1. reaction Ru(hfac)(CO)* → Ru(hfac)* + CO* on Ru(0001), hfac: hexafluoroacetylacetonate: harmonic transition-state theory on r2SCAN+rVV10//rev-vdW-DF2 (remark: the same calculation in rev-vdW-DF2 missed its lab check on barriers) log10 of the forward rate constant in s⁻¹ (200 °C) 9.8, log10 of the forward rate constant in s⁻¹ (300 °C) 10.2, log10 of the forward rate constant in s⁻¹ (400 °C) 10.5, log10 of the backward rate constant in s⁻¹ (300 °C, per site at unit coverages) 9.9